Simulation summary

At the r2SCAN, intrinsic part, bands filled at 300 K level, orthorhombic TiW3 (Immm, orthorhombic) shows a r²SCAN intrinsic SHC for a spin current polarized along its flow direction of 177 ħ/e S/cm and a σSH (r2SCAN) of -265 ħ/e S/cm.

At the r2SCAN level, monoclinic CaCoSi2 (P2_1/m, monoclinic) shows a V/N of 16.4 A^3/atom.

According to HSE06, orthorhombic LiRa3Ti5Ta3O21 (Cmc2_1, orthorhombic) has a computed smallest valence-to-conduction band separation at the same k-point of 3.79 eV.

At the r2SCAN level, the (100) face of monoclinic Pr2Dy3Si4 (P2_1/c, monoclinic) shows a surface energy of 1.13 J/m2.

At the r2SCAN level, monoclinic Sc4GeTe3 (P2/c, monoclinic) shows a V/N of 24.6 A^3/atom.

According to r2SCAN+D4, molybdite (molybdic oxide) has an enthalpy of formation of -2.07 eV atom⁻¹. As measured, it has a formation enthalpy of -180.3 kcal/mol (orthorhombic MoO3 type, 298 K).

According to r2SCAN, cubic cobalt triantimonide (Im-3, cubic) has a Γ_4ph/Γ_total of heat-carrying phonons at 300 K (r2SCAN, BTE) of 3.7 %.

According to TASK, monoclinic Ba8In8O19 (Cm, monoclinic) has a computed E_gap of 2.77 eV.

According to r2SCAN, cubic BaSrHfNbO6 (F-43m, cubic) has a root mean square Fermi velocity of 4.22 10⁵ m/s, a plasma frequency along the a axis of 2.85 eV, an unscreened plasma frequency along b of 2.85 eV and an ωp (E ∥ c) of 2.85 eV.

According to vdW-DF-cx, monoclinic InSbTe4 (C2/m, monoclinic) has a magnetic moment per atom of 0.00 μB/atom.

According to r2SCAN, tetragonal BaPt2Sn2 (P4/nmm, tetragonal) has an enthalpy of formation of -0.86 eV atom⁻¹.

According to a photodiode's simulation (drift-diffusion, with HSE06's gap and carriers and r2SCAN's spectrum), GeSi7 (P-43m) has a photodetector bandwidth of 127.52 GHz, a product of 3 dB bandwidth and QE of 8.14 GHz, a saturation photocurrent density of 55253.5 A/cm² and a photodiode quantum efficiency (QE) at 940 nm of 6 %.

At the r2SCAN level, RuP (P21/c) shows a shear modulus μ of 104 GPa and a modulus of elasticity of 269 GPa.

At the r2SCAN level, HfZrN2 (P4/mmm) shows a resistivity ρ at 300 K of 14.7 μΩ cm.

At the r2SCAN level, tetragonal Nb3Se2 (I4/mmm, tetragonal) shows an unscreened plasma frequency ωp from the r²SCAN functional of 4.10 eV, a r2SCAN square-wire resistivity ρ (w = 8 nm, T = 300 K) of 31.8 μΩ cm, a phonon contribution to the resistivity at 77 K (Ziman formula, r2SCAN meta-GGA) of 4.11 μΩ cm, a Drude relaxation time at 300 K (r2SCAN) of 10.5 fs, a phonon-limited (1/ρ)(dρ/dT) at T = 300 K from r2SCAN of 0.364 % per K and a resistivity anisotropy ρ_max/ρ_min (r2SCAN) of 21.61.

At the r2SCAN+rVV10 level, half-Heusler NbRuSb shows a phononic thermal conductivity κph parallel to the crystallographic a axis at 300 K from the BTE at the r2SCAN level of 24.44 W/(m K), a b-axis κl at T = 300 K obtained by solving the BTE with the r²SCAN functional of 24.44 W/(m K), a κL along c at 300 K (r2SCAN-BTE) of 24.44 W/(m K), a phonon MFP at 50% of cumulative κL at 300 K from the Boltzmann transport equation with r2SCAN of 71.0 nm, an average LTC at 300 K excluding isotope scattering, from r2SCAN Boltzmann transport calculations of 25.30 W/(m K) and a Γ_4ph/Γ_total of heat-carrying phonons at 300 K (r2SCAN, BTE) of 3.0 %.

At the HSE06 level, YInN2 (Pnma) shows a computed E_gap of 1.73 eV.

According to r2SCAN+rVV10, monoclinic zinc diarsenide has a κL along the highest-κ direction at 300 K (r2SCAN, BTE) of 12.85 W/(m K).

According to r2SCAN with the gap of HSE06, with independent particles, monoclinic SrCa3Hf4O12 (Pm, monoclinic) has a k (film, λ = 365 nm) of 0.00 and a real part of the film's complex refractive index at 365 nm of 2.04.

According to Boltzmann equation in r2SCAN+U, with La's mass set to 88.9, triclinic Sr6LaMn(BO3)6 (P-1, triclinic) (temperature: 300, mass of: La, mass: 88.9) (remark: without scattering by spins) has a κ_lat,b(300 K) from r²SCAN+U BTE calculations with the mass of one atomic species changed of 1.36 W/(m K) and a κph ∥ c (300 K, phonon BTE, r2SCAN+U, mass of one atomic species changed) of 1.23 W/(m K).

At the r2SCAN level, orthorhombic Nb2Sb24O41 (P222, orthorhombic) (remark: without LO-TO splitting) shows a top zone-centre optical mode of 806 1/cm.

According to HSE06, SmBiO4 (I41/a) (remark: 4f moments left out) has a magnetic moment per atom of 0.00 μB/atom.

At the r2SCAN0 level, monoclinic LaYO2(O2) (Cm, monoclinic) shows a magnetic moment per atom of 0.00 μB/atom.

According to Boltzmann equation in r2SCAN+U, orthorhombic LaMoO3 (Pnma, orthorhombic) has a wave-like tunneling fraction of the lattice thermal conductivity at 300 K from the Boltzmann transport equation with r2SCAN+U of 7.17 % and an average frequency-normalised phonon broadening at 300 K from r2SCAN+U Boltzmann transport calculations of 2.20 %.